DFT results

According to PBEsol, a (110) slab of Pd5ZrCa4 (approximately 10 Å thick, {110} in cubic notation) has an electron work function of 3.17 eV. At the r2SCAN+SOC level, a BaSi2(10-11) slab (#191) (slab thickness = 8.7 Å) shows an electron work function of 3.05 eV. According to r2SCAN, an Au6SrBa2(10-10) slab (#191) (slab thickness = 7.1 Å) has an electron work function of 3.07 eV. According to TASK, an Au3RbSi(11-20) slab (#160) (slab thickness = 13.6 Å) has an electron work function of 2.93 eV. According to r2SCAN, a NbHfCN(11-20) slab (#156) (slab thickness = 4.7 Å) has an electron work function of 3.88 eV. According to LDA, a GaPdMg(100) slab (#62) (slab thickness = 5.8 Å) has an electron work function of 3.59 eV. According to optPBE-vdW, the (110) surface of MnAlSi (I4mm) (4.2 Å film) has an electron work function of 4.43 eV. At the AM05 level, an ordered Nb2W2.5Mo0.5(101) slab (#123) (slab thickness = 12.5 Å) shows an electron work function of 3.06 eV.